We ran r²SCAN with semicore states on an O atom (bonded to 3 In and 1 Ga at 2.11 to 2.25 Å) in amorphous form of InGaZnO₄ (defect-free, melt-quenched sample 3) (remark: such values missed their lab check; a learned potential made the glass) and found that its quadrupole coupling C_Q of ¹⁷O is -2.28 MHz.